Simulation summary

gas-phase ligand exchange Nb((CH3)3CN)(N(CH3)2)3 + SiH2Cl2 → Nb((CH3)3CN)(N(CH3)2)2Cl + SiH2ClN(CH3)2 by transition-state theory with Eckart tunneling on r2SCAN-D4//ωB97X-D3(BJ) (remark: not checked against measurements; overstated, as the saddle lies below the reactants) -> log10 rate constant (cm3 molecule-1 s-1, 100 °C, high-P limit) -17.2, log10 rate constant (cm3 molecule-1 s-1, 200 °C, high-P limit) -17.0, log10 rate constant (cm3 molecule-1 s-1, 300 °C, high-P limit) -16.8, log10 rate constant (cm3 molecule-1 s-1, 400 °C, high-P limit) -16.7
gas-phase reaction Mo(CO)5 + SiH3OH → MoH(OSiH3)(CO)5, second reactant: a molecular model of a lone silanol, in its smallest model; surface modeled: silica by transition-state theory with Eckart tunneling on PW6B95-D3(BJ)//ωB97X-D3(BJ) (remark: not checked against measurements) -> log10 rate constant (cm3 molecule-1 s-1, 100 °C, high-P limit) -26.8, log10 rate constant (cm3 molecule-1 s-1, 200 °C, high-P limit) -24.2, log10 rate constant (cm3 molecule-1 s-1, 300 °C, high-P limit) -22.4, log10 rate constant (cm3 molecule-1 s-1, 400 °C, high-P limit) -21.2
gas-phase abstraction Ta((CH3)3CN)(N(CH3)2)3 + H → Ta((CH3)3CN)(CH3NCH2)(N(CH3)2)2 + H2 by transition-state theory with Eckart tunneling on PW6B95-D3(BJ)//ωB97X-D3(BJ) (remark: not checked against measurements) -> log10 rate constant (cm3 molecule-1 s-1, 100 °C, high-P limit) -11.1, log10 rate constant (cm3 molecule-1 s-1, 200 °C, high-P limit) -10.9, log10 rate constant (cm3 molecule-1 s-1, 300 °C, high-P limit) -10.7, log10 rate constant (cm3 molecule-1 s-1, 400 °C, high-P limit) -10.6
gas-phase oxidative addition MoCp(CO)(NO) + CH3CH2I → Mo(C2H5)CpI(CO)(NO) by transition-state theory with Eckart tunneling on PW6B95-D3(BJ)//ωB97X-D3(BJ) (ωB97X-V for some structures) (remark: the same calculation in ωB97M-V missed its lab check on rates; may be far slower at low pressure; backside and radical paths weren't searched) -> log10 rate constant (cm3 molecule-1 s-1, 100 °C, high-P limit) -15.4, log10 rate constant (cm3 molecule-1 s-1, 200 °C, high-P limit) -15.4, log10 rate constant (cm3 molecule-1 s-1, 300 °C, high-P limit) -15.5, log10 rate constant (cm3 molecule-1 s-1, 400 °C, high-P limit) -15.5
formation of Al(CH3)2 and H2 from AlH(CH3)2 and a free H atom via gas-phase abstraction by transition-state theory with Eckart tunneling on CCSD(T)//ωB97X-D3(BJ) (remark: this method's rates of abstraction were about tenfold off measurements; in ωB97M-V at 300 °C it's limited by collisions, so only an upper bound; overstated, as the saddle lies below the reactants) -> log10 rate constant (cm3 molecule-1 s-1, 100 °C, high-P limit) -8.7, log10 rate constant (cm3 molecule-1 s-1, 200 °C, high-P limit) -8.7, log10 rate constant (cm3 molecule-1 s-1, 300 °C, high-P limit) -8.9, log10 rate constant (cm3 molecule-1 s-1, 400 °C, high-P limit) -9.1
formation of SiCl3 and OH from SiHCl3 and a free O atom via gas-phase abstraction by transition-state theory with Eckart tunneling on PBE0-D3(BJ)//ωB97X-D3(BJ) -> log10 rate constant (cm3 molecule-1 s-1, 100 °C, high-P limit) -10.1, log10 rate constant (cm3 molecule-1 s-1, 200 °C, high-P limit) -10.3, log10 rate constant (cm3 molecule-1 s-1, 300 °C, high-P limit) -10.5, log10 rate constant (cm3 molecule-1 s-1, 400 °C, high-P limit) -10.5
gas-phase ligand exchange Pt(acac)2 + Si2H6 → PtH(acac) + CH3C(O)CHC(CH3)OSiH2SiH3, acac: acetylacetonate by transition-state theory with Eckart tunneling on PBE0-D3(BJ)//ωB97X-D3(BJ) (remark: not checked against measurements) -> log10 rate constant (cm3 molecule-1 s-1, 100 °C, high-P limit) -26.9, log10 rate constant (cm3 molecule-1 s-1, 200 °C, high-P limit) -24.1, log10 rate constant (cm3 molecule-1 s-1, 300 °C, high-P limit) -22.4, log10 rate constant (cm3 molecule-1 s-1, 400 °C, high-P limit) -21.1
gas-phase reaction MoOCl4 + cyclo[OSiH2OSiH2] → MoO(OSiH2OSiH2Cl)Cl3, second reactant: a molecular model of a siloxane ring of two Si; surface modeled: silica by transition-state theory with Eckart tunneling on r2SCAN-D4//ωB97X-D3(BJ) (remark: not checked against measurements; overstated, as the saddle lies below the reactants) -> log10 rate constant (cm3 molecule-1 s-1, 100 °C, high-P limit) -11.7, log10 rate constant (cm3 molecule-1 s-1, 200 °C, high-P limit) -12.3, log10 rate constant (cm3 molecule-1 s-1, 300 °C, high-P limit) -12.7, log10 rate constant (cm3 molecule-1 s-1, 400 °C, high-P limit) -12.9
gas-phase reaction RuO4 + SiH3OH → RuO3(OSiH3)(OH), second reactant: a molecular model of a lone silanol, in its smallest model; surface modeled: silica by transition-state theory with Eckart tunneling on PW6B95-D3(BJ)//ωB97X-D3(BJ) (remark: not checked against measurements) -> log10 rate constant (cm3 molecule-1 s-1, 100 °C, high-P limit) -30.2, log10 rate constant (cm3 molecule-1 s-1, 200 °C, high-P limit) -26.8, log10 rate constant (cm3 molecule-1 s-1, 300 °C, high-P limit) -24.5, log10 rate constant (cm3 molecule-1 s-1, 400 °C, high-P limit) -22.9
the gas-phase silylation TiCl4 + SiHCl3 → Ti(SiCl3)Cl3 + HCl by transition-state theory with Eckart tunneling on PBE0-D3(BJ)//ωB97X-D3(BJ) (remark: not checked against measurements) -> log10 rate constant (cm3 molecule-1 s-1, 100 °C, high-P limit) -39.2, log10 rate constant (cm3 molecule-1 s-1, 200 °C, high-P limit) -33.9, log10 rate constant (cm3 molecule-1 s-1, 300 °C, high-P limit) -30.4, log10 rate constant (cm3 molecule-1 s-1, 400 °C, high-P limit) -27.9
vapor-phase H2 addition to RuO4 producing RuH(O)3(OH) by transition-state theory with Eckart tunneling on ωB97M-V//ωB97X-D3(BJ) (remark: not checked against measurements; may be far slower at low pressure) -> log10 rate constant (cm3 molecule-1 s-1, 100 °C, high-P limit) -42.5, log10 rate constant (cm3 molecule-1 s-1, 200 °C, high-P limit) -37.1, log10 rate constant (cm3 molecule-1 s-1, 300 °C, high-P limit) -32.9, log10 rate constant (cm3 molecule-1 s-1, 400 °C, high-P limit) -29.8
gas-phase formation of GeCl3SiH3 and SiH3Cl from GeCl4 and Si2H6 by silylation by transition-state theory with Eckart tunneling on PBE0-D3(BJ)//ωB97X-D3(BJ) (remark: not checked against measurements) -> log10 rate constant (cm3 molecule-1 s-1, 100 °C, high-P limit) -42.8, log10 rate constant (cm3 molecule-1 s-1, 200 °C, high-P limit) -36.7, log10 rate constant (cm3 molecule-1 s-1, 300 °C, high-P limit) -32.7, log10 rate constant (cm3 molecule-1 s-1, 400 °C, high-P limit) -29.9
gas-phase protolysis Pt(MeCp)(CH3)3 + HCOOH → Pt(HCOO)(CH3)3 + MeCpH, MeCpH: 1-methylcyclopentadiene by transition-state theory with Eckart tunneling on r2SCAN-D4//ωB97X-D3(BJ) (remark: the same calculation in ωB97M-V missed its lab check on rates) -> log10 rate constant (cm3 molecule-1 s-1, 100 °C, high-P limit) -20.9, log10 rate constant (cm3 molecule-1 s-1, 200 °C, high-P limit) -19.8, log10 rate constant (cm3 molecule-1 s-1, 300 °C, high-P limit) -19.0, log10 rate constant (cm3 molecule-1 s-1, 400 °C, high-P limit) -18.3
homogeneous gas-phase protolytic reaction between TiF4 and HI producing TiF3I and HF by transition-state theory with Eckart tunneling on ωB97M-V//ωB97X-D3(BJ) (remark: this method missed its lab check on rates) -> log10 rate constant (cm3 molecule-1 s-1, 100 °C, high-P limit) -22.6, log10 rate constant (cm3 molecule-1 s-1, 200 °C, high-P limit) -20.5, log10 rate constant (cm3 molecule-1 s-1, 300 °C, high-P limit) -19.1, log10 rate constant (cm3 molecule-1 s-1, 400 °C, high-P limit) -18.1
gas-phase metathesis MoOF4 + SiH3N(CH3)2 → MoO(N(CH3)2)F3 + SiH3F by transition-state theory with Eckart tunneling on ωB97M-V//ωB97X-D3(BJ) (ωB97X-V for some structures) (remark: not checked against measurements; overstated, as the saddle lies below the reactants) -> log10 rate constant (cm3 molecule-1 s-1, 100 °C, high-P limit) -13.1, log10 rate constant (cm3 molecule-1 s-1, 200 °C, high-P limit) -13.7, log10 rate constant (cm3 molecule-1 s-1, 300 °C, high-P limit) -14.0, log10 rate constant (cm3 molecule-1 s-1, 400 °C, high-P limit) -14.2
the gas-phase ligand exchange BCl3 + BH3 → BHCl2 + BH2Cl by transition-state theory with Eckart tunneling on r2SCAN-D4//ωB97X-D3(BJ) (remark: not checked against measurements; overstated, as the saddle lies below the reactants) -> log10 rate constant (cm3 molecule-1 s-1, 100 °C, high-P limit) -11.2, log10 rate constant (cm3 molecule-1 s-1, 200 °C, high-P limit) -11.5, log10 rate constant (cm3 molecule-1 s-1, 300 °C, high-P limit) -11.7, log10 rate constant (cm3 molecule-1 s-1, 400 °C, high-P limit) -11.8
gas-phase reaction Ru(EtCp)(dmpd) + Si(OH)(NH2)3 → Ru(OSi(NH2)3)(EtCp) + Hdmpd, second reactant: a molecular model of a silanol on nitride; surface modeled: silicon nitride; Hdmpd: 2,4-dimethyl-1,3-pentadiene, dmpd: 2,4-dimethylpentadienyl by transition-state theory with Eckart tunneling on r2SCAN-D4//ωB97X-D3(BJ) (remark: not checked against measurements; part of the path wasn't followed, so the barrier may be higher) -> log10 rate constant (cm3 molecule-1 s-1, 100 °C, high-P limit) -24.5, log10 rate constant (cm3 molecule-1 s-1, 200 °C, high-P limit) -22.6, log10 rate constant (cm3 molecule-1 s-1, 300 °C, high-P limit) -21.5, log10 rate constant (cm3 molecule-1 s-1, 400 °C, high-P limit) -20.8
gas-phase reaction MoO2Br2 + Si(NH2)4 → MoO2(NHSi(NH2)3)Br + HBr, second reactant: a molecular model of an amino group; surface modeled: silicon nitride by transition-state theory with Eckart tunneling on PBE0-D3(BJ)//ωB97X-D3(BJ) (remark: not checked against measurements; the pair has a much lower bound form, so the molecule may stay on the site instead; another of the model's groups binds in the highest saddle, which may lie too low) -> log10 rate constant (cm3 molecule-1 s-1, 100 °C, high-P limit) -13.6, log10 rate constant (cm3 molecule-1 s-1, 200 °C, high-P limit) -14.1, log10 rate constant (cm3 molecule-1 s-1, 300 °C, high-P limit) -14.4, log10 rate constant (cm3 molecule-1 s-1, 400 °C, high-P limit) -14.6
the gas-phase addition WOCl4 + NH3 → W(NH2)(OH)Cl4 by transition-state theory with Eckart tunneling on CCSD(T)//ωB97X-D3(BJ) (remark: not checked against measurements; may be far slower at low pressure; its basis overbinds saddles with such heavy atoms, so the barrier is probably too low) -> log10 rate constant (cm3 molecule-1 s-1, 100 °C, high-P limit) -31.6, log10 rate constant (cm3 molecule-1 s-1, 200 °C, high-P limit) -27.8, log10 rate constant (cm3 molecule-1 s-1, 300 °C, high-P limit) -25.2, log10 rate constant (cm3 molecule-1 s-1, 400 °C, high-P limit) -23.4
formation of Ga(CH2)(CH3)2 and HCl from Ga(CH3)3 and a free Cl atom via gas-phase abstraction by transition-state theory with Eckart tunneling on PBE0-D3(BJ)//ωB97X-D3(BJ) (remark: overstated, as the saddle lies below the reactants; the pair may be trapped as a complex) -> log10 rate constant (cm3 molecule-1 s-1, 100 °C, high-P limit) -9.4, log10 rate constant (cm3 molecule-1 s-1, 200 °C, high-P limit) -9.3, log10 rate constant (cm3 molecule-1 s-1, 300 °C, high-P limit) -9.3, log10 rate constant (cm3 molecule-1 s-1, 400 °C, high-P limit) -9.3
vapor-phase H2O addition to MoO2Cl2 producing MoO(OH)2Cl2 by transition-state theory with Eckart tunneling on PW6B95-D3(BJ)//ωB97X-D3(BJ) (remark: not checked against measurements; may be far slower at low pressure) -> log10 rate constant (cm3 molecule-1 s-1, 100 °C, high-P limit) -24.0, log10 rate constant (cm3 molecule-1 s-1, 200 °C, high-P limit) -22.0, log10 rate constant (cm3 molecule-1 s-1, 300 °C, high-P limit) -20.5, log10 rate constant (cm3 molecule-1 s-1, 400 °C, high-P limit) -19.5
the gas-phase abstraction Zn(CH3)2 + OH → Zn(CH2)(CH3) + H2O by transition-state theory with Eckart tunneling on r2SCAN-D4//ωB97X-D3(BJ) (remark: overstated, as the saddle lies below the reactants) -> log10 rate constant (cm3 molecule-1 s-1, 100 °C, high-P limit) -9.2, log10 rate constant (cm3 molecule-1 s-1, 200 °C, high-P limit) -9.2, log10 rate constant (cm3 molecule-1 s-1, 300 °C, high-P limit) -9.2, log10 rate constant (cm3 molecule-1 s-1, 400 °C, high-P limit) -9.3
gas-phase reaction WCl5 + SiH(NH2)3 → WHCl4 + SiCl(NH2)3, second reactant: a molecular model of a hydride on nitride; surface modeled: silicon nitride by transition-state theory with Eckart tunneling on PBE0-D3(BJ)//ωB97X-D3(BJ) (remark: not checked against measurements; another of the model's groups binds in the highest saddle, which may lie too low; overstated, as the saddle lies below the reactants; strong spin-orbit coupling is left out) -> log10 rate constant (cm3 molecule-1 s-1, 100 °C, high-P limit) -17.4, log10 rate constant (cm3 molecule-1 s-1, 200 °C, high-P limit) -17.2, log10 rate constant (cm3 molecule-1 s-1, 300 °C, high-P limit) -17.1, log10 rate constant (cm3 molecule-1 s-1, 400 °C, high-P limit) -17.0
gas-phase formation of CH3OSi(OCH3)(SiH3)OCH3 and SiH3OCH3 from Si(OCH3)4 and Si2H6 by silylation by transition-state theory with Eckart tunneling on PBE0-D3(BJ)//ωB97X-D3(BJ) (remark: not checked against measurements) -> log10 rate constant (cm3 molecule-1 s-1, 100 °C, high-P limit) -40.2, log10 rate constant (cm3 molecule-1 s-1, 200 °C, high-P limit) -34.9, log10 rate constant (cm3 molecule-1 s-1, 300 °C, high-P limit) -31.4, log10 rate constant (cm3 molecule-1 s-1, 400 °C, high-P limit) -29.0